Formula & Case & Functional & Remark & Result \\
\hline
amorphous HfO$_2$ surface with an OH density of 6.7 nm⁻² & tetrakis(ethylmethylamido)hafnium adsorbed, 1.19 nm² supercell & transition-state theory on rev-vdW-DF2//r²SCAN+rVV10 & not checked against measurements; crowded by its periodic images; includes a rearrangement of the surface; one patch of a glass that a learned potential made & Arrhenius activation energy for molecular desorption (250 °C) 1.69 eV; log10 of the rate constant for non-dissociative desorption in s⁻¹ at 150 °C 3.2; log10 of the rate constant for non-dissociative desorption in s⁻¹ at 250 °C 7.0; log10 of the rate constant for non-dissociative desorption in s⁻¹ at 350 °C 9.6; log10 of the rate constant for non-dissociative desorption in s⁻¹ at 450 °C 11.5 \\
amorphous SiO2 with 4.1 OH per nm² & MoO2Cl2 adsorbed on a full inhibitor layer of benzoic acid (bound by PhCOOH + OH* → C7H5O2* + H2O; 3.4 per nm²), less one molecule per cell,, 1.45 nm² cell & transition-state theory on HSE06-D3(BJ)//r²SCAN+rVV10 & not checked against measurements; one patch of a glass that a learned potential made; the slab has a lower form; with estimated vibrations & Arrhenius activation energy for molecular desorption (400 °C) 1.04 eV \\
amorphous Al2O3 with 7.2 OH per nm² & MoO2Cl2 adsorbed on a full inhibitor layer of butylsilane (bound by SiH3(nBu) + H* → SiC4H11* + H2; 2.7 per nm²), 1.11 nm² cell & transition-state theory on ωB97M-V//r²SCAN+rVV10 & not checked against measurements; one patch of a glass that a learned potential made; the slab has a lower form; with estimated vibrations & Arrhenius activation energy for molecular desorption (400 °C) 0.83 eV; log10 of the rate constant for non-dissociative desorption in s⁻¹ at 250 °C 10.1; log10 of the rate constant for non-dissociative desorption in s⁻¹ at 400 °C 12.0; log10 of the rate constant for non-dissociative desorption in s⁻¹ at 550 °C 13.1 \\
clean Mo(110) surface & (cyclopentadienyl)indium adsorbed on a full inhibitor layer of aniline (bound by aniline → C6H6N* + ½ H2; 2.6 per nm²), 1.54 nm² supercell & transition-state theory on r²SCAN+rVV10 & not checked against measurements; with estimated vibrations & Arrhenius activation energy for molecular desorption (250 °C) 0.45 eV; log10 of the prefactor of molecular desorption in s⁻¹ at 250 °C 16.1; log10 of the rate constant for non-dissociative desorption in s⁻¹ at 150 °C 10.7; log10 of the rate constant for non-dissociative desorption in s⁻¹ at 250 °C 11.7; log10 of the rate constant for non-dissociative desorption in s⁻¹ at 350 °C 12.4 \\
TiN(111) with a full O overlayer on the next-layer N sites, a third of it H-terminated, carrying O-MoOCl$_3$* from MoOCl$_4$ + O-H* → O-MoOCl$_3$* + HCl & H2 adsorbed, 0.93 nm² supercell & transition-state theory on optB88-vdW//r²SCAN+rVV10 & not checked against measurements; the precursor's own reaction is doubtful & Arrhenius activation energy for molecular desorption (250 °C) 0.02 eV; log10 of the rate constant for non-dissociative desorption in s⁻¹ at 150 °C 12.4; log10 of the rate constant for non-dissociative desorption in s⁻¹ at 250 °C 12.5; log10 of the rate constant for non-dissociative desorption in s⁻¹ at 350 °C 12.5; log10 of the rate constant for non-dissociative desorption in s⁻¹ at 450 °C 12.5 \\
clean c-TaN(100), distorted & MoCl5 adsorbed on a full inhibitor layer of 3-hexyne (bound by hexyne → C6H9* + ½ H2; 3.2 per nm²), 1.54 nm² supercell & transition-state theory on r²SCAN+rVV10 & not checked against measurements; each molecule is taken to wait as the bound ion; the adsorbed precursor is ionized, so this holds only at about one per cell; the ideal slab's distortion is peculiar to this cell; with estimated vibrations & Arrhenius activation energy for molecular desorption (400 °C) 1.67 eV; log10 of the prefactor of molecular desorption in s⁻¹ at 400 °C 16.8; log10 of the rate constant for non-dissociative desorption in s⁻¹ at 250 °C 0.8; log10 of the rate constant for non-dissociative desorption in s⁻¹ at 400 °C 4.4; log10 of the rate constant for non-dissociative desorption in s⁻¹ at 550 °C 6.6 \\
clean W(110) surface & bis(acetylacetonato)dioxomolybdenum adsorbed on a full inhibitor layer of bis(dimethylamino)dimethylsilane (bound by SiMe2(NMe2)2 → SiC4H12N* + C2H6N*; 1.3 per nm²), less one molecule per cell,, 1.48 nm² supercell & transition-state theory on optB88-vdW//r²SCAN+rVV10 & not checked against measurements; with estimated vibrations & Arrhenius activation energy for molecular desorption (250 °C) 5.45 eV; log10 of the rate constant for non-dissociative desorption in s⁻¹ at 150 °C -42.1; log10 of the rate constant for non-dissociative desorption in s⁻¹ at 250 °C -29.6; log10 of the rate constant for non-dissociative desorption in s⁻¹ at 350 °C -21.2 \\
clean Ru(0001) surface & bis(acetylacetonato)dicarbonylruthenium adsorbed on a full inhibitor layer of butanethiol (bound by BuSH → C4H9S* + ½ H2; 5.7 per nm²), less one molecule per cell,, 1.57 nm² supercell & transition-state theory on r²SCAN+rVV10 & not checked against measurements; with estimated vibrations & Arrhenius activation energy for molecular desorption (250 °C) 0.65 eV; log10 of the prefactor of molecular desorption in s⁻¹ at 250 °C 18.7; log10 of the rate constant for non-dissociative desorption in s⁻¹ at 150 °C 10.9; log10 of the rate constant for non-dissociative desorption in s⁻¹ at 250 °C 12.4 \\
clean Cu(100) surface & tetrakis(dimethylamido)hafnium adsorbed on a full inhibitor layer of aniline (bound by aniline → C6H6N* + ½ H2; 3.9 per nm²), 1.01 nm² supercell & transition-state theory on optB88-vdW//r²SCAN+rVV10 & not checked against measurements; with estimated vibrations & Arrhenius activation energy for molecular desorption (250 °C) 0.92 eV; log10 of the rate constant for non-dissociative desorption in s⁻¹ at 150 °C 8.1; log10 of the rate constant for non-dissociative desorption in s⁻¹ at 250 °C 10.2; log10 of the rate constant for non-dissociative desorption in s⁻¹ at 350 °C 11.6 \\
amorphous WO$_3$ surface bearing 4.1 OH groups per square nanometer, a model of the native oxide on W metal & tricarbonyl(1,3-cyclohexadiene)ruthenium adsorbed, 1.46 nm² supercell & transition-state theory on optB88-vdW//r²SCAN+rVV10 & not checked against measurements; one patch of a glass that a learned potential made & Arrhenius activation energy for molecular desorption (250 °C) 0.78 eV; log10 of the rate constant for non-dissociative desorption in s⁻¹ at 150 °C 8.5; log10 of the rate constant for non-dissociative desorption in s⁻¹ at 250 °C 10.3; log10 of the rate constant for non-dissociative desorption in s⁻¹ at 350 °C 11.5; log10 of the rate constant for non-dissociative desorption in s⁻¹ at 450 °C 12.3 \\
clean Rh(111) surface & (dimethylamino)trimethylsilane adsorbed, 0.99 nm² supercell & transition-state theory on rev-vdW-DF2//r²SCAN+rVV10 & this method missed its lab check on desorption; its electronic state is in doubt; r2SCAN+rVV10's magnetism here may be an artefact & Arrhenius activation energy for molecular desorption (250 °C) 1.13 eV; log10 of the rate constant for non-dissociative desorption in s⁻¹ at 150 °C 5.4; log10 of the rate constant for non-dissociative desorption in s⁻¹ at 250 °C 8.0; log10 of the rate constant for non-dissociative desorption in s⁻¹ at 350 °C 9.7; log10 of the rate constant for non-dissociative desorption in s⁻¹ at 450 °C 10.9 \\